DFT results

According to r2SCAN+rVV10, AlTe (#160) has a shear modulus of 16 GPa and a Young's modulus of elasticity of 40 GPa.

At the PBEsol level, MgPtGe (#216) shows a shear modulus of 28 GPa and a Young's modulus of elasticity of 78 GPa.

According to r2SCAN+U, Na2Ta4O11 (R-3c) (no spin) has a shear modulus of 58 GPa and a Young's modulus of elasticity of 156 GPa.

At the r2SCAN level, Li3NiIr5Zn (#8) shows a shear modulus of 81 GPa and a Young's modulus of elasticity of 213 GPa.

According to r2SCAN+rVV10, K2OsO2F4 (#139) has a shear modulus of 11 GPa and a Young's modulus of elasticity of 29 GPa.

According to r2SCAN, LiZrSe2 (#227) has a shear modulus of 36 GPa and a Young's modulus of elasticity of 89 GPa.

At the r2SCAN+rVV10 level, 1T-ZrS2 shows a shear modulus of 26 GPa and a Young's modulus of elasticity of 63 GPa.

At the LDA level, Na2Pd3B (#191) shows a shear modulus of 24 GPa and a Young's modulus of elasticity of 65 GPa.

According to r2SCAN, Sc3TiN4 (#221) has a shear modulus of 183 GPa and a Young's modulus of elasticity of 435 GPa.

According to r2SCAN, Li2MgGa (#129) has a shear modulus of 30 GPa and a Young's modulus of elasticity of 70 GPa.

According to r2SCAN, Ag3Cd2In (P-3m1) has a shear modulus of 19 GPa and a Young's modulus of elasticity of 52 GPa.

According to r2SCAN, ZrCoIn (P-62m) has a shear modulus of 60 GPa and a Young's modulus of elasticity of 155 GPa.

According to r2SCAN, AgMn4O8 (#10) has a shear modulus of 57 GPa and a Young's modulus of elasticity of 151 GPa.

According to r2SCAN, Ti4ZnSi2B4 (Cmmm) has a shear modulus of 133 GPa and a Young's modulus of elasticity of 318 GPa.

At the r2SCAN+D4 level, Ge2Si4As (#164) shows a shear modulus of 40 GPa and a Young's modulus of elasticity of 98 GPa.

At the r2SCAN level, PtGaO2 (#194) shows a shear modulus of 96 GPa and a Young's modulus of elasticity of 252 GPa.

According to PBEsol, α-SnO (P4/nmm) has a shear modulus of 27 GPa and a Young's modulus of elasticity of 66 GPa.

According to r2SCAN, Sn3Ge5Si2O20 (#3) has a shear modulus of 139 GPa and a Young's modulus of elasticity of 349 GPa.

According to r2SCAN, BaCa2SbN (#194) has a shear modulus of 36 GPa and a Young's modulus of elasticity of 87 GPa.

At the r2SCAN level, U2Fe2C3 (#12) shows a shear modulus of 112 GPa and a Young's modulus of elasticity of 264 GPa.

At the r2SCAN level, SrLa4Pb2GeBi (#12) shows a shear modulus of 19 GPa and a Young's modulus of elasticity of 51 GPa.

At the r2SCAN+U level, MgNiP2O7 (#1) shows a shear modulus of 60 GPa and a Young's modulus of elasticity of 155 GPa.

According to r2SCAN, GaAlGeSiAs2 (#156) has a shear modulus of 51 GPa and a Young's modulus of elasticity of 125 GPa.

At the r2SCAN level, fluorite-type MnF2 shows a shear modulus of 36 GPa and a Young's modulus of elasticity of 99 GPa. Experimentally, MnF2 (rutile, P42/mnm) has a shear modulus of 29.99 GPa (293 K, Hill average of single-crystal constants, pulse ultrasonic).

According to r2SCAN, La5Si3O13 (#176) has a shear modulus of 48 GPa and a Young's modulus of elasticity of 128 GPa.

At the r2SCAN+rVV10 level, CaSO4 (Pmn21) shows a shear modulus of 29 GPa and a Young's modulus of elasticity of 77 GPa. Measurements on CaSO4 (anhydrite, Cmcm) find a shear modulus of 29.1 GPa (isotropic polycrystalline average) and a Young's modulus of 79 GPa.

At the r2SCAN level, Hf2TcB2 (#127) shows a shear modulus of 173 GPa and a Young's modulus of elasticity of 415 GPa.

At the r2SCAN+rVV10 level, Bi4CuRh4SnIr3Te3Se8 (R3) shows a shear modulus of 65 GPa and a Young's modulus of elasticity of 164 GPa.

At the r2SCAN level, GdBiFe2O6 (R3) shows a shear modulus of 61 GPa and a Young's modulus of elasticity of 160 GPa.

According to r2SCAN+rVV10, PbGeO3 (#148) has a shear modulus of 32 GPa and a Young's modulus of elasticity of 79 GPa.

At the r2SCAN+rVV10 level, Zr3SeS5 (Pnma) shows a shear modulus of 26 GPa and a Young's modulus of elasticity of 65 GPa.

According to r2SCAN, AlS (Pnnm) has a shear modulus of 20 GPa and a Young's modulus of elasticity of 52 GPa.